## NaTaO3 (Pnma), at 3 GPa
GGA-PBEsol results
conduction-band effective mass: 1.39 m0

## MoNb2O8 (#35), +1% biaxial strain parallel to (001)
MGGAC results
conduction-band effective mass: 2.43 m0

## CdSiO3 (#14), uniaxial [010] strain of -1%
HSEsol results
conduction-band effective mass: 0.38 m0

## B1 MgSe, under 2 GPa pressure
GGA-PBEsol results
conduction-band effective mass: 0.29 m0

## SrSbO3 (#12)
DFT-LDA results
conduction-band effective mass: 0.35 m0

## MgS (#63)
DFT-LDA results
conduction-band effective mass: 0.47 m0

## C10H2Cl2O2S2 (#15)
r2SCAN+D3(BJ) results
conduction-band effective mass: 3.68 m0

## Zn3S2Se (R3m)
r2SCAN+SOC results
conduction-band effective mass: 0.17 m0

## C16H8F6O6S2 (P-1), at 1.5 GPa
HSE06+D3 results
remark: doubtful
conduction-band effective mass: 2.45 m0

## MgCd4STe4 (#160)
OFR2 results
conduction-band effective mass: 0.12 m0

## Bi2CaSiO6 (#146)
DFT-LDA results
conduction-band effective mass: 0.54 m0

## PbRbBr3 (#167)
GGA-PBEsol results
conduction-band effective mass: 0.39 m0